With r2SCAN+SOC, we obtain for Li substituting for Ga in Y2GaSnGe (P21/m) (1 in 6) an average DOS within approximately ±0.4 eV of the Fermi level of 0.493 states/eV per atom.
With r2SCAN, we obtain for tetragonal Ba2TiRuO6 (#139) an average DOS within approximately ±0.4 eV of the Fermi level of 0.225 states/eV per atom, a spin polarization near EF of -98.11 % and a largest atomic spin magnetic moment of 1.249 μ_B.
Calculations on BaSr2Mg (C2/m) with HISS yield an average DOS within approximately ±0.4 eV of the Fermi level of 0.960 states/eV per atom.
With HSE06, we obtain for Sr4CaB3PN5 (Pm) (far pair) an average DOS within approximately ±0.4 eV of the Fermi level of 0.010 states/eV per atom.
With HSE06, we obtain for neutral V_Sc (site 2 of 2) in monoclinic Sc6Se5S (#12) (36-site supercell) an average DOS within approximately ±0.4 eV of the Fermi level of 0.303 states/eV per atom.
With r2SCAN, we obtain for tetragonal ScRhIn5 (#123) an average DOS within approximately ±0.4 eV of the Fermi level of 0.328 states/eV per atom.
Calculations on neutral Sb_i in tetragonal La2Ni4AuSb3 (#115) (30-site supercell) with vdW-DF2 yield an average DOS within approximately ±0.4 eV of the Fermi level of 0.541 states/eV per atom.
Calculations on neutral V_Si (site 2 of 7) in rhombohedral ordered Ge0.5Si3.5C (#160) (30-site supercell) with TM yield an average DOS within approximately ±0.4 eV of the Fermi level of 0.178 states/eV per atom.
With r2SCAN+SOC, we obtain for neutral V_C (site 1 of 4) in monoclinic Zr3Ta5C8 (#12) (48-site supercell) an average DOS within approximately ±0.4 eV of the Fermi level of 0.250 states/eV per atom.
Calculations on Cu substituting for Mg in MgRh3B (C2) (1 in 6) with r2SCAN yield an average DOS within approximately ±0.4 eV of the Fermi level of 0.645 states/eV per atom.
With r2SCAN+rVV10, we obtain for monoclinic TiNbCoSi2 (#12) an average DOS within approximately ±0.4 eV of the Fermi level of 0.572 states/eV per atom.
Calculations on a neutral Cu vacancy in LaCu2O4 (I41/a) (28-atom cell) with r2SCAN+D4 yield an average DOS within approximately ±0.4 eV of the Fermi level of 0.182 states/eV per atom, a spin polarization near EF of 27.28 %, a total spin moment ms of the cell of 0.999 μ_B and a largest atomic spin magnetic moment of 0.489 μ_B.
Calculations on hexagonal Rh3Co7 (#187) with WC yield an average DOS within approximately ±0.4 eV of the Fermi level of 1.156 states/eV per atom, a spin polarization near EF of -22.41 % and a largest atomic spin magnetic moment of 1.828 μ_B.
With rev-vdW-DF2, we obtain for Hf_Ti in trigonal TiNbAlC (#164) (x_Hf = 25%) an average DOS within approximately ±0.4 eV of the Fermi level of 0.349 states/eV per atom.
Calculations on tetragonal Sr5Si2Bi (#140) with SCAN yield an average DOS within approximately ±0.4 eV of the Fermi level of 0.295 states/eV per atom.
Calculations on Al_Si (6-fold site) in monoclinic Yb3Cu4Si4 (#12) (substituted fraction x = 1/12) with HSE06 yield an average DOS within approximately ±0.4 eV of the Fermi level of 0.503 states/eV per atom.